Calculated properties

When a substitutional W impurity at the Ta site in Co5RuTa2 in #65 (substitution level 1/8) is calculated with DFT (PBEsol), the mean density of states in a window of roughly ±0.4 eV centred on E_F is 1.064 states/eV per atom.
When a neutral Sc interstitial in AlPt4Sc2Si3 in #115 (supercell of 40 atoms) is calculated with hybrid DFT (HSE06), the mean density of states in a window of roughly ±0.4 eV centred on E_F is 0.388 states/eV per atom.
We ran DFT (r2SCAN) on a substitutional Zr impurity at the Ta site (site 2 of 3) in Mo4Ta3Ti in #123 (substitution level 1/12) and found that its mean density of states in a window of roughly ±0.4 eV centred on E_F is 1.034 states/eV per atom.
When a substitutional Cr impurity at the Rh site in L12 Rh3V (substitution level 1/24) is calculated with MS-B86bl, the mean density of states in a window of roughly ±0.4 eV centred on E_F is 0.657 states/eV per atom, the spin polarisation near the Fermi level is -6.44 %, the net magnetic moment of the simulation cell (spin only) is 1.587 μ_B and the maximum spin magnetic moment on a single atom is 2.300 μ_B.
When Ta2Hf2Mo3ZrC4N4 in #12 is calculated with optPBE-vdW, the mean density of states in a window of roughly ±0.4 eV centred on E_F is 0.359 states/eV per atom.
When a neutral C interstitial defect in InNiSc2 in #123 (supercell of 32 atoms) is calculated with HSEsol, the mean density of states in a window of roughly ±0.4 eV centred on E_F is 0.366 states/eV per atom.
When Ca2MnBiO6 in C2/m is calculated with DFT (r2SCAN), the mean density of states in a window of roughly ±0.4 eV centred on E_F is 0.174 states/eV per atom, the spin polarisation near the Fermi level is 3.62 % and the maximum spin magnetic moment on a single atom is 2.931 μ_B.
We ran DFT (LDA) on a neutral Zn vacancy in Sc3Co2Zn3 in P-62m (24-atom cell) and found that its mean density of states in a window of roughly ±0.4 eV centred on E_F is 0.764 states/eV per atom.
When FeZr6As2 in #157 is calculated with DFT (r2SCAN), the mean density of states in a window of roughly ±0.4 eV centred on E_F is 0.868 states/eV per atom.
We ran WC on ordered Mg1.5Zn1.5Ga in #63 and found that its mean density of states in a window of roughly ±0.4 eV centred on E_F is 0.292 states/eV per atom.
We ran r²SCAN+D3(BJ)+SOC on Sc6Al2CO in Fm-3m and found that its mean density of states in a window of roughly ±0.4 eV centred on E_F is 0.446 states/eV per atom.
We ran hybrid DFT (HSE06) on Sr5Ga2Bi in Fmmm and found that its mean density of states in a window of roughly ±0.4 eV centred on E_F is 0.698 states/eV per atom.
When a substitutional O impurity at the N site (5-fold site) in Nb4N5 in #87 (substitution level 1/20) is calculated with WC, the mean density of states in a window of roughly ±0.4 eV centred on E_F is 0.261 states/eV per atom.
When a neutral Mo-on-Cu antisite in CuNiMo in #187 (supercell of 36 atoms) is calculated with DFT (LDA), the mean density of states in a window of roughly ±0.4 eV centred on E_F is 0.584 states/eV per atom.
When a substitutional P impurity at the Se site (next to 3 Zr) in PtZrSe2Te2 in #156 (substitution level 1/8) is calculated with DFT (LDA), the mean density of states in a window of roughly ±0.4 eV centred on E_F is 0.232 states/eV per atom.
We ran HSEsol on Rh3Ta4 in #191 and found that its mean density of states in a window of roughly ±0.4 eV centred on E_F is 0.572 states/eV per atom.
When a substitutional Pb impurity at the Al site in AlCo2Ta in #225 (substitution level 1/8) is calculated with HSE03, the mean density of states in a window of roughly ±0.4 eV centred on E_F is 0.155 states/eV per atom, the spin polarisation near the Fermi level is 69.91 %, the net magnetic moment of the simulation cell (spin only) is 17 μ_B and the maximum spin magnetic moment on a single atom is 1.397 μ_B.
We ran r²SCAN+SOC on Ga3ZnPt4La2 in #115 and found that its mean density of states in a window of roughly ±0.4 eV centred on E_F is 0.608 states/eV per atom.
When rocksalt zirconium carbide is calculated with DFT (r2SCAN), the mean density of states in a window of roughly ±0.4 eV centred on E_F is 0.135 states/eV per atom.
When a neutral C interstitial defect in AlPd3 in #140 (supercell of 32 atoms) is calculated with DFT (r2SCAN), the mean density of states in a window of roughly ±0.4 eV centred on E_F is 0.364 states/eV per atom.
When Mo6VTa in #123 is calculated with hybrid DFT (HSE06), the mean density of states in a window of roughly ±0.4 eV centred on E_F is 0.406 states/eV per atom.
When a neutral Au monovacancy (site 2 of 5) in Au9Ti in #12 (supercell of 30 atoms) is calculated with hybrid DFT (HSE06), the mean density of states in a window of roughly ±0.4 eV centred on E_F is 0.345 states/eV per atom.
When TiMo5Nb6 in #71 is calculated with rMS-RPBEl, the mean density of states in a window of roughly ±0.4 eV centred on E_F is 0.895 states/eV per atom.
When BiHf4AsP2 in #187 is calculated with r²SCAN+SOC, the mean density of states in a window of roughly ±0.4 eV centred on E_F is 0.248 states/eV per atom.
When a substitutional C impurity at the N site (site 5 of 6) in NbZr4HfN6 in #156 (substitution level 1/18) is calculated with hybrid DFT (HSE06), the mean density of states in a window of roughly ±0.4 eV centred on E_F is 0.264 states/eV per atom.
We ran DFT (r2SCAN) on a substitutional Ti impurity at the Sc site (8-fold site) in Sc5Si3 in #193 (substitution level 1/30) and found that its mean density of states in a window of roughly ±0.4 eV centred on E_F is 0.630 states/eV per atom.
We ran HSE03 on a substitutional Al impurity at the Ge site (site 3 of 3) in Co6LiGe6 in #162 (substitution level 1/18) and found that its mean density of states in a window of roughly ±0.4 eV centred on E_F is 0.320 states/eV per atom.
We ran r²SCAN-L on Ta5Ba2O9 in #123 and found that its mean density of states in a window of roughly ±0.4 eV centred on E_F is 0.150 states/eV per atom.
We ran HSEsol on a substitutional Fe impurity at the Au site in delta-SnAu (substitution level 1/16) and found that its mean density of states in a window of roughly ±0.4 eV centred on E_F is 0.284 states/eV per atom, its spin polarisation near the Fermi level is -4.66 %, its net magnetic moment of the simulation cell (spin only) is 2.971 μ_B and its maximum spin magnetic moment on a single atom is 3.129 μ_B.
When Fe5Co3 in R-3m is calculated with r²SCAN+rVV10, the mean density of states in a window of roughly ±0.4 eV centred on E_F is 0.320 states/eV per atom, the spin polarisation near the Fermi level is -15.04 % and the maximum spin magnetic moment on a single atom is 2.994 μ_B.
We ran DFT (LDA) on Sb substituting for Si in Ca3Co4Si4 in I-42m (1 in 12) and found that its mean density of states in a window of roughly ±0.4 eV centred on E_F is 0.541 states/eV per atom.
We ran DFT (PBEsol) on AuTa8 in #12 and found that its mean density of states in a window of roughly ±0.4 eV centred on E_F is 0.824 states/eV per atom.